DFT results

With PBEsol, we obtain for Mg2CuZnO4 in P4mm, no. 99 a DOS within ~0.2 eV of EF of 0.209 states/eV per atom, a spin polarization around the Fermi energy of -38.83 % and a largest local spin magnetic moment μ_spin of 0.459 μ_B.